DFT results

| compound | symmetry | theory | remark | result |
|---|---|---|---|---|
| TiV3O8 | Cmmm | DFT (r2SCAN) | - | total magnetic moment per atom 0.25 μB per atom |
| Al3PAs2 | Imm2, No. 44 | PET-OMat-S (machine-learned potential) | without LO-TO splitting | highest Γ-point phonon frequency 409 cm^-1 |